DFT results

At the PET-MAD-S 1.6 (machine-learned potential) level, Y6Mg2AlIn3 (space group I4mm) shows a lowest optical phonon at the zone centre (negative if imaginary) of 55.23 cm⁻¹.
At the SevenNet-l3i5 (machine-learned potential) level, CaLa₂GeO (space group P4/mmm, No. 123) shows a lowest optical phonon at the zone centre (negative if imaginary) of 19.48 cm⁻¹.
At the LDA level, MgWSe₄ (space group P2/c, No. 13) shows a lowest optical phonon at the zone centre (negative if imaginary) of 32.95 cm⁻¹.
According to MACE-MPA-0 (machine-learned potential), Mn2FeNi (space group Pmm2) (at 2 GPa) has a lowest optical phonon at the zone centre (negative if imaginary) of 128.4 cm⁻¹.
According to r2SCAN+D3(BJ), AgAuCl4 (space group C2/c) (+2% biaxial strain in the (001) plane) has a lowest optical phonon at the zone centre (negative if imaginary) of 24.87 cm⁻¹.
As measured, ZrS2 (P-3m1) has a thermal conductivity of 2.22 W/(m K). According to r2SCAN+D3(BJ), ZrS₂ (space group R3̄m, No. 166) has a lowest optical phonon at the zone centre (negative if imaginary) of 161.7 cm⁻¹, a mean lattice thermal conductivity at 300 K of 11.74 W/(m K), a lattice thermal conductivity across the c axis at 300 K of 16.16 W/(m K) and a mean lattice thermal conductivity at 300 K with a single isotope of each element of 11.92 W/(m K).
At the r²SCAN level, InGa₄AlAs₆ (space group P3m1, No. 156) shows a lowest optical phonon at the zone centre (negative if imaginary) of 35.32 cm⁻¹, a mean lattice thermal conductivity at 300 K of 21.28 W/(m K), a lattice thermal conductivity across the c axis at 300 K of 25.21 W/(m K) and a mean lattice thermal conductivity at 300 K with a single isotope of each element of 21.58 W/(m K).
At the HSE06 level, AcLuS₃ (space group Cmcm, No. 63) shows a lowest optical phonon at the zone centre (negative if imaginary) of 52.75 cm⁻¹.